Calculated properties

| formula | symmetry | system | method | remark | E_form [eV per atom] |
|---|---|---|---|---|---|
| LiSrIn3P4 | P-43m | - | PBE | doubtful: it includes the strain energy of another functional's geometry | -0.44 |
| Hf4Zr2CN5 | Cm, #8 | - | vdW-DF-C09 | doubtful: it includes the strain energy of another functional's geometry | -2.06 |
| ZrCo6Si4Ge2 | P3m1, #156 | - | r2SCAN+rVV10 | doubtful: it includes the strain energy of another functional's geometry | -0.41 |
| MgCd2S3 | Pmn2_1, #31 | - | r2SCAN | - | -1.08 |
| Co4AlSiO8 | F-43m, #216 | - | r2SCAN | doubtful: it includes the strain energy of another functional's geometry | -1.94 |
| ordered Sn0.5Ge0.5O2 | C2, #5 | - | PBE+D3 | - | -1.30 |
| PbGe5 | C2/m, #12 | - | r2SCAN+D3(BJ) | doubtful: it includes the strain energy of another functional's geometry | 0.17 |
| TaIrSi | Pnma | - | PET-MAD-S 1.6 (machine-learned potential) | - | -0.88 |
| In2Ga3P5 | R3m | - | PET-OMat-S (machine-learned potential) | - | -0.31 |
| ordered MoS0.5Se1.5 | P2/m, #10 | - | PBE+D3(BJ) | - | -0.76 |
| Zr2Nb3SiCN3 | Cm, #8 | - | r2SCAN | doubtful: it includes the strain energy of another functional's geometry | -0.93 |
| ordered ZrSn0.5Ge0.5SiN4 | Pm, #6 | - | MACE-MPA-0+D3(BJ) (machine-learned potential) | - | -0.79 |
| Ti2AgIn | P4mm, #99 | - | optB88-vdW | doubtful: it includes the strain energy of another functional's geometry | 0.04 |
| ordered HfS0.5Se1.5 | C2/m, #12 | - | r2SCAN | doubtful: it includes the strain energy of another functional's geometry | -1.61 |
| ordered Hf0.25Zr0.75O2 | C2/m, #12 | - | SevenNet-l3i5+D3(BJ) (machine-learned potential) | - | -3.40 |
| Ir2Se3 | Pbcn, #60 | - | r2SCAN | - | -0.34 |
| ordered Si1.5Ge1.5N4 | P-6, #174 | - | revPBE | doubtful: it includes the strain energy of another functional's geometry | -0.33 |
| ordered In0.5Ga0.25Al0.25Sb | P-4m2, #115 | - | PET-OMat-S (machine-learned potential) | - | -0.12 |
| CsCl-type MnRh | - | - | SevenNet-0 (machine-learned potential) | - | -0.20 |
| Hf2ZrS6 | C2/m, #12 | - | RPBE | doubtful: it includes the strain energy of another functional's geometry | -1.57 |
| TiSnTaS6 | R3 | sheet, 1 layer | PET-OMAD-S (machine-learned potential) | doubtful: it includes the strain energy of another functional's geometry | -0.90 |
| Cs2SnBr3Cl3 | Fmm2 | - | rSCAN | - | -1.65 |
| ScIn2GaAl2N6 | Cm, #8 | - | r2SCAN | - | -0.96 |
| ordered Ti2Ta0.5Nb0.5Ru3 | Amm2, #38 | - | PBEsol | - | -0.58 |